reaction Ir(MeCp)(cod)* → Ir(cyclo[CCH2CH2CHCHCH2CH2CH])(MeCp)* + H* on Ir(111) precovered with 5.6 CO per nm², 1.61 nm² cell, cod: 1,5-cyclooctadiene; optB88-vdW//rev-vdW-DF2 (remark: the same calculation in rev-vdW-DF2 missed its lab check on clean surfaces' barriers; the clean surface's value is doubtful); transition-state energy relative to that on the clean surface, both referenced to the gas phase: 0.24 eV
reaction Ru(hfac)2(CO)2* → Ru(hfac)(CO)2* + hfac* on Ru(0001) precovered with 23.9 B per nm², 1.59 nm² cell, hfac: hexafluoroacetylacetonate; rev-vdW-DF2 (remark: this method missed its lab check on clean surfaces' barriers; the surface itself rearranges; the search may have missed a lower arrangement of the layer; the clean surface was searched harder than the layer; only an estimate, as no saddle converged; the clean surface's value is doubtful; it binds differently on the clean surface); transition-state energy relative to that on the clean surface, both referenced to the gas phase: 2.17 eV
reaction MoO2(acac)2* → MoO2(CH3C(O)CHC(CH2)O)(acac)* + H* on Mo(321) precovered with 9.0 NH per nm², 1.67 nm² cell, acac: acetylacetonate; optB88-vdW//rev-vdW-DF2 (remark: the same calculation in rev-vdW-DF2 missed its lab check on clean surfaces' barriers; the layer rearranges into a higher form than its reference, and a lower one may exist; the search may have missed a lower arrangement of the layer; the clean surface was searched harder than the layer; it binds differently on the clean surface); transition-state energy relative to that on the clean surface, both referenced to the gas phase: 2.98 eV
step HCHO* → CH₂* + O* on hfac-precovered Rh(111) (1.3 hfac/nm²), 1.57 nm² cell, hfac: hexafluoroacetylacetonate; rev-vdW-DF2 (remark: this method missed its lab check on clean surfaces' barriers; the clean surface's cell may differ in width); transition-state energy relative to that on the clean surface, both referenced to the gas phase: -0.07 eV